Calculated properties

Cu5NiGa2S8 (I-4m2, #119), wavelength: 555, thickness: 200 / r²SCAN, from the optical spectrum / plasma energy of the free electrons 2.10 eV
Ta2N (P63/mmc, #194) / r2SCAN / volume 13.4 Å³/atom
Li2Ag4Te3 (P-3m1) / r²SCAN+D4 with the gap of HSE06, with independent particles / film's extinction coefficient k at 248 nm 1.67 / film's refractive index n at 248 nm 2.69
orthorhombic perovskite CaRuO3(121) surface / r2SCAN / surface energy 1.43 J/m2
TlCuO (I4/m, #87) / strained cells' levels (r²SCAN, without spin-orbit coupling) / electrons' deformation potential 0.9 eV
Ca5Sm2Rh (P21/m) / PBEsol / shear modulus 10 GPa / Young's modulus 25 GPa
CuBe2AlO4 (P-3m1, #164), temperature: 300 / Boltzmann equation in r²SCAN+U / mean lattice thermal conductivity in r2SCAN+U at 300 K 86.9 W/(m K) / lattice thermal conductivity in its worst direction at 300 K by the Boltzmann equation in r2SCAN+U 54.95 W/(m K) / ratio of the best direction's lattice thermal conductivity to the worst's at 300 K by the Boltzmann equation in r2SCAN+U 1.87 / mean width of the phonons, as a share of their frequency, at 300 K by the Boltzmann equation in r2SCAN+U 0.63 % / share of the lattice thermal conductivity that is tunnelling between modes at 300 K by the Boltzmann equation in r2SCAN+U 0.34 %
Sr3CuO4F (P4/mbm, #127) / r²SCAN+U / net magnetic moment 0.00 μB/atom
10H-ZnS / an optimally tuned hybrid with spin-orbit coupling / calculated band gap 4.09 eV; vs observed: ZnS (phase not stated): band gap = 3.6 eV (300 K)
PdCu3Zn4 (I4/mmm) / r2SCAN / width of the hyperbolic range of photon energy 0.00 eV / chroma C* 36 / lightness L* 91 / redness a* -1 / yellowness b* 36 / least plasma energy over polarisations 6.56 eV
Ba4Sr7GaSb9 (Iba2, #45) / r²SCAN+rVV10 / shear modulus 18 GPa / Young's modulus 45 GPa
Ba3Zn3V2WO14 (P321, #150), temperature: 300 / Boltzmann equation in PET-MAD, on a structure that the potential relaxed and DFT didn't / mean lattice thermal conductivity at 300 K by the Boltzmann equation in a learned potential 1.22 W/(m K) / lattice thermal conductivity in its best direction at 300 K by the Boltzmann equation in a learned potential 1.75 W/(m K) / lattice thermal conductivity in its worst direction at 300 K by the Boltzmann equation in a learned potential 0.96 W/(m K) / ratio of the best direction's lattice thermal conductivity to the worst's at 300 K by the Boltzmann equation in a learned potential 1.83 / mean lattice thermal conductivity with one isotope of each element at 300 K by the Boltzmann equation in a learned potential 1.24 W/(m K) / mean width of the phonons, as a share of their frequency, at 300 K by the Boltzmann equation in a learned potential 5.60 %
half-Heusler YNiBi, temperature: 300, mass of: Bi, mass: 121.8 / Boltzmann equation in r²SCAN, with Bi's mass set to 121.8 / share of the lattice thermal conductivity that is tunnelling between modes at 300 K by the Boltzmann equation in r2SCAN, with one element's mass changed 1.05 % / share of the heat-carrying phonons' scattering that is by four-phonon collisions at 300 K by the Boltzmann equation in r2SCAN, with one element's mass changed 12.3 % / free path beyond which half of the heat is carried at 300 K by the Boltzmann equation in r2SCAN, with one element's mass changed 26.5 nm / lattice thermal conductivity along a at 300 K by the Boltzmann equation in r2SCAN, with one element's mass changed 10.35 W/(m K) / lattice thermal conductivity along b at 300 K by the Boltzmann equation in r2SCAN, with one element's mass changed 10.35 W/(m K) / lattice thermal conductivity along c at 300 K by the Boltzmann equation in r2SCAN, with one element's mass changed 10.35 W/(m K)
Y5NbMo2O16 (P2/c, #13) / r2SCAN / volume 12.6 Å³/atom
ThRhPd2 (Cmcm), no spin / r²SCAN+rVV10 / density 12.74 g/cm³ / cohesive energy 6.09 eV/atom / states at Fermi level 0.304 per eV per atom
In2TeO6 (P42/mnm, #136) / r2SCAN / volume 12.4 Å³/atom